Calculated properties

* SrPbSe₂ (space group #123), (110)-oriented surface, thickness t = 9.2 Å: DFT (LDA) electron affinity (EA) 3.67 eV
* Nb₃Ru₅B₂ (space group #127), neutral vacant Ru site (4-fold site), supercell size: 40 atoms, reference: pure elements: optB88-vdW (remark: doubtful: it includes the strain energy of another functional's geometry) energy of formation 2.25 eV
* WNiSi, thin film exposing the (001) face, ~10 Å thick, indexed on the ordered crystal's axes, outermost W replaced by Ti: DFT (LDA) vacuum work function 4.02 eV
* Sn2Si5C (space group Cm): PET-OMAD-S (machine-learned potential) Debye temperature from elastic constants 410.4 K
* NaLi₂LaP₂ (space group #164): DFT-PBEsol ΔEf -0.94 eV per atom
* ordered Zr₀.₂₅Ti₀.₇₅Te₂, neutral vacant Te site (next to 2 Ti and 1 Zr) in a sheet, supercell size: 36 atoms, reference: pure elements: r²SCAN+rVV10 energy of formation 2.00 eV
* YAg₂GaAl (space group #129): PET-OMAD-S (machine-learned potential) C44 44.72 GPa, Poisson's ratio (Voigt–Reuss–Hill average) 0.349, polycrystalline P-wave velocity 4.318 km/s, speed of sound (shear waves, polycrystal) 2.079 km/s, Debye temperature from elastic constants 260.2 K
* delafossite CuInO2 (space group R-3m), Pd substituting for Cu, 1 in 7: DFT-PBEsol substitution energy 1.09 eV
* Ga₄Se₄TeS (space group #25): PET-OMat-S+D3(BJ) (machine-learned potential) ΔEf -0.52 eV per atom
* CuIrIn4 (space group P4/mmm): DFT-PBEsol mean density of states in a window of roughly ±0.4 eV centred on EF 0.416 states/eV per atom
* AuSb (space group P21/m): DFT-HSE06 mean density of states in a window of roughly ±0.4 eV centred on EF 0.348 states/eV per atom
* ZrRuPdGa (space group I-4m2): r²SCAN+D3(BJ)-ATM ΔEf -0.68 eV per atom
* CsCuCdSe₂ (space group #67): DFT-HSE06 calculated maximum bandgap in the neighbourhood of the Fermi energy 2.699 eV, calculated E_LUMO − E_HOMO 2.699 eV
* MgLa2Zn4In3 (space group C222), Ge substituting for In (4-fold site), 1 in 9: r²SCAN+SOC (remark: doubtful: it includes the strain energy of another functional's geometry) substitution energy 0.14 eV
* orthorhombic CaZrO3 (space group Pnma), (001) surface, 5.6 Å film: DFT-PBEsol E_surf 1.20 J/m2
* wurtzite GaAs (space group P63mc), Ti substituting for Ga, 1 in 24: RS-DDH (remark: doubtful) calculated maximum bandgap in the neighbourhood of the Fermi energy 1.055 eV; vs lab value: undoped GaAs (zincblende, F-43m): band gap = 1.43 eV